At the PBE0 level, LaYAg2W4O16 in C2 (remark: doubtful: it includes the strain energy of another functional's geometry) shows an energy of mixing from LaAgW2O8 and YAgW2O8 in the C2/m structure of 5.888 meV/atom.